hybrid DFT (HSE06) gives potassium borohydride (space group P3m1) a calculated smallest valence-to-conduction band separation at the same k-point of 7.70 eV.
r2SCAN, averaged at 300 K predicts that yttrium oxycyanamide (space group P6₃/mmc) has a ⟨m_h*⟩ of 2.83 mₑ.
DFT (r2SCAN) predicts that ThTe (space group Pm-3m) has a width of the photon-energy range with indefinite permittivity of 0.00 eV, a C*_ab of 13, a L* of 67, a red–green coordinate a* of 3, a CIELAB b* of 13 and a minimum plasma frequency over polarization directions of 4.32 eV.
DFT (r2SCAN) gives Au3Si (space group Pnma) a heat of formation of 0.1 eV per atom.
r2SCAN with independent particles and G0W0's gap, at 315 nm gives ordered Zr₀.₅Ti₀.₅O₂ (space group I-4m2) a birefringence Δn at 315 nm for a photon energy below the direct gap of 0.247 and a real part of the refractive index at 315 nm (provided the direct gap exceeds the photon energy) of 2.46.
DFT (r2SCAN) gives CsGaO2 (space group Ima2) a volume of 18 Å3/atom.
DFT (r2SCAN) predicts that Nb2BN (space group Cmcm) has a total magnetic moment per atom of 0.0 μB/atom.
r2SCAN, of the electrons alone, at long wavelengths gives La2O2(CN2) (space group P-3m1) a refractive index (RI) of 1.990 and a birefringence of 0.282.